Calculated properties

Si, C–Zn complex (C_Si–Zn_Si), charge -2, atom: C with 3 Si at 1.93 Å and 1 Zn at 2.17 Å, part of the defect | PBEsol ΔSCF on r2SCAN geometries (remark: such values missed their lab check; one k-point can split like atoms by about 0.3 eV) | C 1s core-level shift with respect to C_Si in the 0 charge state: -1.38 eV
low-cristobalite SiO₂ (101) facet carrying trimethylsilyloxy groups at 2.4/nm² and OH at 2.4/nm², C atom (in a molecule with no bond to the surface; bonded to H, O and 2 C) of intact adsorbed iPrOH, coverage 0.61 per nm² | HSE06 ΔSCF on r2SCAN+rVV10 geometries (remark: not checked against measurements; one of several forms of this termination) | core-level C 1s binding-energy shift (relative to C bonded to H, O and 2 C in gaseous iPrOH): -0.92 eV
clean (0001)-oriented α-Al₂O₃ surface, C atom (in C2F3O2; bonded to 2 O and C) of reacted CF3COOH (split into C2F3O2 (on Al) and H (on O)), coverage 0.73 per nm² | HSE06 ΔSCF on r2SCAN+rVV10 geometries (remark: not checked against measurements; other products may be lower; less sure, as electrons probably drifted into a level that the hole pulls down) | C 1s XPS chemical shift referenced to the C atom bonded to C and 2 O in the free CF₃COOH molecule: -1.92 eV
hydroxylated wurtzite ZnO(0001) (5.6 bridging OH/nm²), C atom (bonded to H and 2 C; one of 5 alike) of intact adsorbed aniline, coverage 0.92 per nm² | HSE06 ΔSCF on r2SCAN+rVV10 geometries (remark: not checked against measurements; the slab has an unscreened polarization field; a bond of the surface opens) | core-level C 1s binding-energy shift (relative to C bonded to H and 2 C in gaseous aniline, 1.39 and 1.40 Å from its heavy neighbours): -1.37 eV
clean RuAl(110) surface, C atom (bonded to 2 H, C and S) of intact adsorbed BuSH, coverage 1.00 per nm² | r2SCAN ΔSCF on r2SCAN+rVV10 geometries (remark: not checked against measurements; at best metastable, as a reacted form is lower) | core-level C 1s binding-energy shift (relative to C bonded to 2 H, C and S in gaseous BuSH, after adding the adsorbate-free surface's work function): -1.55 eV | initial-state part of the C 1s shift (relative to C bonded to 2 H, C and S in gaseous BuSH, after adding the adsorbate-free surface's work function): 1.19 eV | final-state (screening) part of the C 1s shift (relative to C bonded to 2 H, C and S in gaseous BuSH, after adding the adsorbate-free surface's work function): -2.74 eV
bare NiAl(110), C atom (bonded to 3 H and Si; one of 2 alike) of intact adsorbed SiMe2(NMe2)2, coverage 1.08 per nm² | r2SCAN ΔSCF on r2SCAN+rVV10 geometries (remark: not checked against measurements; the hole is probably overscreened in this small cell) | C 1s core-level shift (CLS) referenced to C with 3 H and one Si as neighbors in the free SiMe2(NMe2)2 molecule, with the adsorbate-free substrate's work function added: 0.24 eV | final-state (screening) part of the C 1s shift (relative to C bonded to 3 H and Si in gaseous SiMe2(NMe2)2, after adding the adsorbate-free surface's work function): -1.77 eV
Ir(111)-(2×2)-O (θ = 1/4, fcc sites), C atom (bonded to H and 2 C, and to Ir of the surface; C-C 1.42 to 1.51 Å, C-surface Ir 2.17 Å; one of 3 alike) of intact adsorbed benzene, coverage 0.98 per nm² | PBEsol ΔSCF on r2SCAN+rVV10 geometries (remark: not checked against measurements; a bond of the surface opens) | core-level C 1s binding-energy shift (relative to C bonded to H and 2 C in gaseous C6H6, after adding the adsorbate-free surface's work function): -0.66 eV
beta-Si₃N₄, C replacing Si (C_Si), charge -2, atom: C with 3 N at 1.51 to 1.53 Å and 1 Si at 1.94 Å, part of the defect | PBEsol ΔSCF on r2SCAN geometries (remark: such values missed their lab check) | C 1s core-level shift with respect to C_Si in the 0 charge state: -4.31 eV
bare (110)-oriented molybdenum surface, C atom (bonded to H and 2 C, and to 3 Mo of the surface; one of 2 alike) of intact adsorbed MgCp2, coverage 0.89 per nm² | PBEsol ΔSCF on r2SCAN+rVV10 geometries (remark: not checked against measurements; partly dissociated, with a bond stretched by over 18%) | core-level C 1s binding-energy shift (relative to C bonded to H, 2 C and Mg in gaseous MgCp2, after adding the adsorbate-free surface's work function): -0.55 eV
bare a-InGaZnO₄ surface, C atom (bonded to 3 H and C; 2.1 Å above the adsorbate-free surface's top heavy atom) of intact adsorbed InEt3, coverage 0.86 per nm² | HSE06 ΔSCF on r2SCAN+rVV10 geometries (remark: not checked against measurements; one small patch, and a learned potential made the glass; at best metastable, as a reacted form is lower) | core-level C 1s binding-energy shift (relative to C bonded to 3 H and C in gaseous InEt3): -0.20 eV
bare monoclinic HfO2(-111), C atom (in C2H5S; bonded to 3 H and C) of reacted EtSH (split into C2H5S (on Hf) and H (on O)), coverage 0.76 per nm² | r2SCAN ΔSCF on r2SCAN+rVV10 geometries (remark: not checked against measurements; other products may be lower) | C 1s ΔBE vs. C bonded to 3 H and C in EtSH gas: -1.03 eV | initial-state part of the C 1s shift (relative to C bonded to 3 H and C in gaseous EtSH): 0.29 eV | final-state (screening) part of the C 1s shift (relative to C bonded to 3 H and C in gaseous EtSH): -1.32 eV
bare (110)-oriented tantalum surface, C atom (in C8H10O2Ru; bonded to 3 H and C; one of 2 alike) of the adsorbed product of the step Ru(dmbd)(CO)3 → Ru(dmbd)(CO)2* + CO* (dmbd = 2,3-dimethylbutadiene), coverage 0.81 per nm² | PBEsol ΔSCF on r2SCAN+rVV10 geometries (remark: not checked against measurements; the product may have lower forms; a charge-transfer final state, so the main line may lie higher) | core-level C 1s binding-energy shift (relative to C bonded to 3 H and C in gaseous Ru(dmbd)(CO)3, after adding the adsorbate-free surface's work function): -0.98 eV